Formula, Space group, System, measured, Functional, Remark, Result
rhombohedral Mg₂₂ScY₆, R3m, -, -, DFT-r2SCAN, -, total magnetic moment per atom 0.00 μB per atom
YInAl2O6, Pmc21, -, -, DFT-r2SCAN, -, r2SCAN high-frequency relative permittivity 3.93
triclinic Lu₇TlGe₄O₂₀, P1̄, -, -, DFT-r2SCAN, -, cell volume per atom 13.8 Å3/atom
orthorhombic NiCo₂Ge₃, Pnma, "(011) facet, slab: large", -, "BEEF-vdW, on RPBE's structures", relaxed again to a b axis 7% longer than its try's, adsorption energy ΔE_H calculated with the BEEF-vdW functional -0.24 eV; adsorption energy ΔE_Cl calculated with the BEEF-vdW functional -0.97 eV; hydrogen adsorption energy minus chlorine adsorption energy with the BEEF-vdW functional 0.72 eV
orthorhombic Al₃Be₂As₃Te₂, Imm2, -, -, DFT-r2SCAN, -, cell volume per atom 22.8 Å3/atom
Ni26Zn8N9, Amm2, (001) surface, -, RPBE, -, E_ads of COOH (RPBE) -0.34 eV; E_ads of HCOO (RPBE) -0.13 eV; ΔE_COOH* − ΔE_HCOO* calculated with RPBE -0.21 eV
tetragonal AuO₂, P4₂/mnm, -, -, r2SCAN+rVV10, -, cell volume per atom 11.7 Å3/atom
cubic AlCu₄, P2₁3, -, -, DFT-r2SCAN, -, cell volume per atom 12.2 Å3/atom
Ca3Ag3Mg4F17, Pmc21, -, -, r2SCAN+rVV10, -, cell volume per atom 12.2 Å3/atom
monoclinic RhSm₃Te₂, C2/m, -, -, RPBE, -, adsorption energy of atomic nitrogen at the GGA-RPBE level -0.99 eV
hexagonal Be₂SeS, P6₃mc, -, -, DFT-HSE06, -, cell volume per atom 15.7 Å3/atom
orthorhombic ZrCuRbS₃, Pnma, -, -, DFT-r2SCAN, -, cell volume per atom 23.6 Å3/atom
orthorhombic SnTlNaO₄, Pnma, -, -, DFT-r2SCAN, -, shear modulus G 38 GPa; modulus of elasticity in tension 101 GPa
tetragonal AlZrIr₂, P4/mmm, -, -, DFT-r2SCAN, -, bulk modulus B_0 226 GPa
SbSF, Pna21, -, -, DFT-HSE06, -, calculated band gap E_g 2.30 eV
tetragonal ScBiO₄, I4₁md, -, -, DFT-HSE06, -, calculated minimum direct band gap 1.40 eV; calculated band gap including spin-orbit coupling 1.44 eV
rhombohedral OsMg₂Br₆, R3̄, -, -, r2SCAN+rVV10, -, formation energy -1.05 eV per atom
tetragonal La₂Se₃, I4̄2d, -, -, r2SCAN+rVV10, -, total magnetic moment per atom 0.00 μB per atom
monoclinic Bi₅La₃O₁₂, P2₁, -, -, r2SCAN+U, -, formation energy -2.28 eV per atom
triclinic InNi₇Ag₂₃KF₄₈, P1, -, -, r2SCAN+U, -, total magnetic moment per atom 0.09 μB per atom
orthorhombic BeZnSe₂, Pmc2₁, (110) facet, -, DFT-r2SCAN, -, surface energy per unit area 0.38 J/m²
monoclinic NiZnP₂S₆, P2₁, -, -, r2SCAN+rVV10, -, total magnetic moment per atom 0.00 μB per atom
monoclinic ZrTl₂S₃, P2₁/m, -, -, r2SCAN+rVV10, -, formation energy -1.19 eV per atom
Li2Pt3P, R-3m, -, -, DFT-r2SCAN, -, mass density 11.51 g/cm³; energy relative to the most stable decomposition products 51 meV per atom; cohesive energy (E_coh) 4.63 eV per atom; DOS(E_F) 0.33 per eV per atom
cubic Cu₂₂MnCa₆, Fm3̄m, -, -, DFT-r2SCAN, -, cell volume per atom 15.6 Å3/atom
orthorhombic Nb₁₄LiO₁₅, Pmmm, (001) facet, -, RPBE, -, adsorption energy of atomic nitrogen at the GGA-RPBE level -2.07 eV
rhombohedral WMgN₂, R3m, -, -, DD-RSH-CAM with spin-orbit coupling, -, "calculated smallest vertical gap relative to the band gap E_g, both from DD-RSH-CAM 0.83 eV"
monoclinic TiHfCa₂O₆, P2₁/c, -, -, r2SCAN+U, -, total magnetic moment per atom 0.00 μB per atom
monoclinic PbS, C2/c, -, "PbS (cubic, Fm-3m): band gap 0.41 eV (298 K)", DD-r2SCANH with spin-orbit coupling, -, calculated band gap E_g 1.48 eV
tetragonal Cu₂NbZrGeSi, I4mm, -, -, DFT-r2SCAN, -, cell volume per atom 15.1 Å3/atom
tetragonal Zr₂La₂O₅SeS, I4mm, -, -, DFT-r2SCAN, -, cell volume per atom 18.4 Å3/atom
monoclinic Ta₃₅MnN₁₈, Cm, -, -, DFT-r2SCAN, the magnetic order is undecided, total magnetic moment per atom 0.07 μB per atom